Calculated properties

DFT-r2SCAN predicts that Nb4O5N3 (space group Pmm2) has a crystal density of 5.26 g/cc, an E_compound − E_competing phases of 83 meV atom⁻¹, a cohesive energy of the solid of 6.64 eV atom⁻¹ and a N(E_F) of 0.22 per eV per atom.